We ran rev-vdW-DF2 on an ordered monolayer of the phosphonic acid C4H11O3P (R-PO(OH)2 → RPO3H* + ½ H2, R = butyl) on theta-TaN(0001) terminated by Ta (3.36 molecules per nm², 1 per cell) (remark: this kind of calculation missed its lab check; such tilts were far too large; a packing that reacted further is lower, so the layer may not last) and found that its polar angle of the tail axis measured from the substrate normal is 86 degrees.

We ran rev-vdW-DF2 on an ordered monolayer of the carboxylic acid C13H26O2 (R-COOH → RCOO* + H*, R = dodecyl, H* on a surface anion) on bare tetragonal SrTiO3(001), TiO2-ended (3.3 molecules per nm², 1 per cell) (remark: this kind of calculation missed its lab check; such tilts were far too large) and found that its polar angle of the tail axis measured from the substrate normal is 55 degrees.

We ran rev-vdW-DF2 on an ordered monolayer of the carboxylic acid C12H24O2 (R-COOH → RCOO* + ½ H2, R = undecyl) on bare Pt(111) (5 molecules per nm², 1 per cell) (remark: this kind of calculation missed its lab check; such tilts were far too large) and found that its polar angle of the tail axis measured from the substrate normal is 33 degrees.

When an ordered monolayer of the phosphonic acid C4H11O3P (R-PO(OH)2 → RPO3H* + ½ H2, R = butyl) on bare WC(0001), ending in W (4.55 molecules per nm², 1 per cell) is calculated with rev-vdW-DF2 (remark: this kind of calculation missed its lab check; such tilts were far too large), the polar angle of the tail axis measured from the substrate normal is 37 degrees.

We ran rev-vdW-DF2 on an ordered monolayer of the carboxylic acid C9H18O2 (R-COOH → RCOO* + ½ H2, R = octyl) on bare Ni(111) (3.85 molecules per nm², 1 per cell) (remark: this kind of calculation missed its lab check; such tilts were far too large) and found that its polar angle of the tail axis measured from the substrate normal is 46 degrees.

We ran rev-vdW-DF2 on an ordered monolayer of the phosphonic acid C11H26NO3P (R-PO(OH)2 → RPO3H* + H*, R = 11-aminoundecyl, H* on a surface anion) on adsorbate-free α-Al2O3(0001) (5.11 molecules per nm², 1 per cell) (remark: this kind of calculation missed its lab check; such tilts were far too large; protons moved, so the layer isn't quite the equation's product; includes a rearrangement of the surface) and found that its polar angle of the tail axis measured from the substrate normal is 32 degrees.

When an ordered monolayer of the alkyne C20H38 (C-H* + R-C≡CH → C-CH=CHR*, R = octadecyl) on diamond(111), with one H on each top C atom (4.56 molecules per nm², 1 per cell) is calculated with rev-vdW-DF2 (remark: this kind of calculation missed its lab check; such tilts were far too large), the polar angle of the tail axis measured from the substrate normal is 39 degrees.

When an ordered monolayer of the amine C10H6F17N (R-NH2 → RNH2*, R = 1H,1H,2H,2H-perfluorodecyl) on clean Ag(111) single-crystal surface (3.47 molecules per nm², 1 per cell) is calculated with rev-vdW-DF2 (remark: this kind of calculation missed its lab check; such tilts were far too large), the polar angle of the tail axis measured from the substrate normal is 33 degrees.

When an ordered monolayer of the carboxylic acid C13H23F3O2 (R-COOH → RCOO* + H*, R = 12,12,12-trifluorododecyl, H* on a surface anion) on TiO2 (anatase, (101) surface, no adsorbates) (2.58 molecules per nm², 1 per cell) is calculated with rev-vdW-DF2 (remark: this kind of calculation missed its lab check; such tilts were far too large), the polar angle of the tail axis measured from the substrate normal is 62 degrees.

We ran rev-vdW-DF2 on an ordered monolayer of the amine C4H11N (R-NH2 → RNH2*, R = butyl) on bare TiC(100) (3.57 molecules per nm², 1 per cell) (remark: this kind of calculation missed its lab check; such tilts were far too large) and found that its polar angle of the tail axis measured from the substrate normal is 63 degrees.

We ran rev-vdW-DF2 on an ordered monolayer of the carboxylic acid C13H26O2 (R-COOH → RCOO* + ½ H2, R = dodecyl) on clean Ir(111) single-crystal surface (5.24 molecules per nm², 1 per cell) (remark: this kind of calculation missed its lab check; such tilts were far too large) and found that its polar angle of the tail axis measured from the substrate normal is 5 degrees.